Simulation summary

## Ti3Ir in Fm-3m
DFT-HSE06 results
remark: not the ground state; without LO-TO splitting
highest Γ-point phonon frequency: 258 cm⁻¹

## YHg2Al2 in I4/mmm
GAM results
ΔHf: 0.3 eV/atom

## neptunium(III) iodide (NpI3) in P63/m
DFT-HSE06 results
remark: not the ground state
cell volume per atom: 39 Å^3/atom

## S in C2/c, +1.5% biaxial strain in the (100) plane
HSE06+D3 results
calculated minimum direct band gap: 3.417 eV
mh* (harmonic average over directions): 2.095 m_e
total energy per atom referenced to zero strain: 0.133 meV/atom
⟨σ∥⟩ (tension positive): 0.076 GPa

## NiBiNO in P4/nmm
N12 results
D(E) averaged from about 0.2 eV below to about 0.2 eV above EF: 0.245 states/eV per atom

## TiAl3-type Pd3In in I4/mmm, -3% uniaxial strain parallel to [100]
TASK results
calculated bandgap energy: 0.0 eV

## BaAl2O4 in P6322
optPBE-vdW results
calculated minimum direct band gap: 4.075 eV
expt.: BaAl2O4 (P63): band gap = 5.8 eV (approximate)

## AsTe in Fm-3m, +1% uniaxial strain parallel to [001]
PBEsol+SOC results
D(E) averaged from about 0.2 eV below to about 0.2 eV above EF: 0.509 states/eV per atom
average vF: 15.02 10⁵ m/s
total energy per atom referenced to zero strain: 1.039 meV/atom
applied uniaxial stress (σ > 0 for tension): 1.331 GPa

## VTi2SiC4 in P3m1
MS1 results
D(E) averaged from about 0.2 eV below to about 0.2 eV above EF: 0.336 states/eV per atom

## Sc2B3N5 in I-4m2
SCAN+rVV10 results
calculated bandgap energy: 0.3 eV

## La6GdSe8 in Fm-3m, -3.6% biaxial strain in (001), no Poisson relaxation
DFT-HSE06 results
magnetic moment: 0.5 μ_B/atom

## USn in R-3m, +2.4% uniaxial strain parallel to [0001]
MACE-MPA-0 (machine-learned potential) results
total energy per atom referenced to zero strain: 8.826 meV/atom
applied uniaxial stress (σ > 0 for tension): 4.706 GPa